At the GGA-PBEsol level, ordered Mg0.75Hg0.25S0.25Te0.75 in #156 shows an enthalpy of formation of -0.7 eV atom⁻¹.